First-principles data

| formula | system | method | remark | isotropic ²⁷Al hyperfine coupling a [MHz] | axial ²⁷Al hyperfine coupling b (A∥ = a + 2b) [MHz] |
|---|---|---|---|---|---|
| wurtzite AlN | Be incorporated on the Al sublattice complexed with C incorporated on the N sublattice, charge +1, spin 1/2, about Cs symmetry, nucleus: Al with 3 N at 1.85 to 1.91 Å and 1 C at 2.23 Å, 2.23 Å from the atom with the most spin, mean of 2 alike | PBEsol on HSE06 geometries | this charge is never the stable one; the isotropic part lacks core polarization | 58.4 | 9.51 |